DFT results

Task: estimate the HSE06 ΔSCF on r2SCAN+rVV10 geometries result for a surface Y atom (bonded to 5 O, and to Cl of the adsorbate; 0.8 Å below the adsorbate-free surface's top heavy atom; one of 3 alike) beside reacted MoO2Cl2 (split into ClMoO2 (on O and Y) and Cl (on Y)) on Y2O3(111) (bixbyite, clean surface) (surface coverage 0.52 nm⁻²) (remark: its lab check passed, but had no case like this; other products may be lower; less sure for a transition metal in a compound).
Answer: core-level Y 3d5/2 binding-energy shift (relative to the substrate's own line) 0.17 eV

Task: estimate the BEEF-vdW on rev-vdW-DF2 geometries result for an ordered monolayer of the alkyne C14H26 (R-C≡CH → RCC* + ½ H2, R = dodecyl) on bare Co(0001) (4.76 molecules per nm², 1 per cell) (remark: this kind of calculation missed its lab check; such changes were mostly too negative).
Answer: change in work function on coating -1.22 eV

Q: What does r²SCAN give for rhombohedral La2Ir7 [R-3m] (r2SCAN-relaxed structure)?
A: The mean Fermi velocity is 2.92 ×10⁵ m/s.

Task: estimate the r2SCAN-D4//ωB97X-D3(BJ) result for the gas-phase dissociation Ti(OMe) → Ti + OCH3 (remark: not checked against measurements; a ground state's spin is unsure).
Answer: bond dissociation energy at 0 K 4.53 eV

Q: What does r2SCAN+rVV10 give for P21/c Hf0.5Zr0.5O2 with 6.25% of the cations replaced by Er, charge-balanced by O vacancies at 1.56% site concentration (zero pressure, one Hf15Zr15Er2O63 SQS)?
A: The effective coordination number of O is 3.4 and the mean bond length of O is 2.137 Å.

Task: estimate the a mean-field microkinetic model on optB88-vdW//rev-vdW-DF2 (worse than guessing on published processes) result for thermal ALD of Mo3Si on Si-terminated Mo3Si(110) from MoCl5, then SiCl4, then H2 (doses: 10 Pa for 2 s then 100 Pa for 10 s then 100 Pa for 10 s, with 5 s purges) (remark: this model missed its lab check; no growth of Mo3Si; that may be false, as this functional puts deposition too far uphill).
Answer: net Mo growth per cycle (100 °C) 0.00 atoms/nm², net Si growth per cycle (100 °C) 0.00 atoms/nm², net Mo growth per cycle (200 °C) -0.066 atoms/nm² and net Si growth per cycle (200 °C) -0.022 atoms/nm²

Q: What does r2SCAN+rVV10 give for wurtzite GaN in which Be replaces 8.33% of the cations and O replaces 8.33% of the anions (cell relaxed to zero stress, single Ga44Be4N44O4 SQS, all units switched together via the layered hexagonal phase) (remark: not checked against measurements)?
A: The switching barrier is 436.9 meV per formula unit, the energy of the reversed state relative to the start, with the dopants left in place is 1.9 meV per formula unit and the spontaneous polarization (half the charge switched along c) is 133.0 μC/cm².

Q: What does rev-vdW-DF2 on r2SCAN+rVV10 geometries give for the reaction Si-N + H2 → Si-H + H-N of one molecule with one Si-N bond in amorphous Si52N56H16 (a model of Si-rich SiN:H at 13 at.% H concentration) (lowest-lying among such bonds considered) (remark: the same calculation in r2SCAN+rVV10 missed its lab check on reaction energies; the glass is a bond-switching model)?
A: The reaction energy (from the free gas and the empty glass, negative if favourable) is -0.52 eV.

Q: What does r²SCAN give for As on Zr's site in ZrO2 [P42/nmc]?
A: The distance from the As atom to its nearest neighbour, O (charge +1) is 1.73 Å, the displacement of the As atom from the lattice site (charge +1) is 0.00 Å, the distance from the As atom to its nearest neighbour, O (charge -1) is 1.91 Å and the displacement of the As atom from the lattice site (charge -1) is 0.38 Å.

Task: estimate the transition-state theory on optB88-vdW//r2SCAN+rVV10 result for the reaction HfCl4 → HfCl4* (between the inhibitors) at a full inhibitor layer of pivalic acid (bound by tBuCOOH → C5H9O2* + ½ H2; 3.8 per nm²), less one molecule per cell, on clean Ru(0001) (in-plane cell area 1.57 nm², pressure of the gas 10 Pa) (remark: not checked against measurements; from a constrained structure, not a true saddle; other bonds change too; the inhibitors move aside, over an unknown barrier; the top may be a constrained point on the way into the layer; with estimated vibrations).
Answer: log10 of the net rate per site in s⁻¹, ignoring competing reactions (150 °C) -1.7, log10 of the net rate per site in s⁻¹, ignoring competing reactions (250 °C) -1.4 and log10 of the net rate per site in s⁻¹, ignoring competing reactions (350 °C) -1.1

Q: What does HSE06 ΔSCF on r2SCAN+rVV10 geometries give for a surface Si atom (bonded to Cl and 2 Si, and to C of the adsorbate; 1.9 Å below the adsorbate-free surface's top heavy atom) beside reacted HCOOH (inserted into a surface Si-Si bond) on Cl–Si(100)(2×1) with one Si–Cl bond per dimer atom (surface coverage 0.85 nm⁻²) (remark: other products may be lower)?
A: The core-level Si 2p3/2 binding energy (from the vacuum level of the adsorbate-free surface, calibrated to one measured line) is 105.96 eV and the core-level Si 2p3/2 binding-energy shift (relative to the substrate's own line) is 0.89 eV.

Task: estimate the rev-vdW-DF2 result for Al(CH3CH(CH2)CH3)3I* → Al(CH3CH(CH2)CH3)3* + I* on the Al-terminated γ-TiAl(110) surface.
Answer: Al-I distance in the transition state (breaking bond) 3.92 Å, magnitude of the transition state's imaginary frequency (rigid slab) 27 cm-1, net Bader charge on the adsorbate in the transition state -0.84 e and zero-point correction to the forward barrier 0.00 eV

Q: What does r2SCAN-D4//PBE0-D3(BJ) give for the gas-phase reaction TiF4(PH3) → TiF4 + PH3 (remark: not checked against measurements)?
A: The bond dissociation enthalpy at 298 K is 20.7 kJ/mol.

Q: What does HSE06-D3(BJ)//r2SCAN+rVV10 give for the reaction HfBr4* → Hf vacancy + HfBr4(g) at a top Hf atom (originally bonded to 4 O and 3 Cl) on chlorinated (-111) facet of m-HfO2 carrying 9.2 Cl per square nanometre (1.31 nm² supercell) (remark: not checked against measurements; includes the strain of a crowded layer; may include a rearrangement of the surface)?
A: The desorption energy of the etch product is 1.97 eV.

Task: estimate the PBEsol on HSE06 geometries result for a vacancy of Ga next to a vacancy of P in zinc-blende GaP [F-43m] (charge +2, spin 1, about Cs symmetry, nucleus: P with 3 Ga at 2.35 to 2.36 Å, 3.67 Å from the atom with the most spin, mean of 2 alike) (remark: the isotropic part lacks core polarization; in a test radical the isotropic part was over 25% off the all-electron value).
Answer: isotropic ³¹P hyperfine coupling a 195 MHz and axial ³¹P hyperfine coupling b (A∥ = a + 2b) 52.8 MHz

Q: What does scalar-relativistic CCSD(T) give for an isolated pair of neutral Ga and Ir atoms (lowest electronic state found, relative to the separate atoms) (remark: not checked against measurements)?
A: The interaction energy (0.9 Å apart) is 288.2 eV.